Crystal; Space group; Method; Result
orthorhombic ordered PbS0.5Se0.5; Pmm2; DFT (PBEsol); average volume per atom 27.1 Å³/atom
GeTiN2; R-3m; DFT (PBE); average volume per atom 11.1 Å³/atom
rhombohedral ordered Sn0.2Si0.8C; R3m; DFT (PBE); harmonic average of the effective mass of holes over crystal directions 0.610 mₑ
CaFe2O4-type CaV2O4; -; PBE+U; net spin moment 0.00 μB/atom